Simulation summary

| Compound | Case | Theory | Remark | Result |
|---|---|---|---|---|
| interstitial B in a stack of amorphous SiO2 between Mo(110) electrodes with 1.8 more O per nm² | 1.7 Å from the electrode's outer plane at interface 1, 8.9×10¹³ per cm² | DFT (r2SCAN) | one site in one model; includes a wider rearrangement of the stack; not checked against measurements | formation energy at the electrode's Fermi level (against α-rhombohedral B) -0.53 eV |
| H2O on fluorinated α-Al2O3(1-102) with 8.2 nm⁻² terminal F and 8.2 nm⁻² bridging F | associative (non-dissociative) adsorption at 0.82 nm⁻² | r2SCAN+rVV10 | the surface is metastable, as it has a lower form; a bond of the surface opens | E_def(surface) 0.98 eV; deformation energy of the adsorbate 0.06 eV; adsorbate-slab interaction energy, excluding deformation energies -3.00 eV; nonlocal dispersion contribution to the adsorption energy -0.09 eV; ΔZPVE upon adsorption 0.13 eV; highest-frequency harmonic mode of the adsorbate 3747 cm-1 |